DFT results

compound & symmetry & case & functional & remark & ΔE_B(Mo 3d) relative to the perfect crystal [eV] \\
\hline
2H-molybdenum disulfide & P63/mmc, hexagonal & F substituting for S, 2H polytype, at the measured lattice, charge +1, atom: Mo with 1 F at 2.21 Å and 5 S at 2.38 to 2.39 Å, 2.2 Å from the defect & PBEsol ΔSCF on r2SCAN geometries & such values missed their lab check, which had only other elements; less sure, as charge may have moved towards the hole & 0.67 \\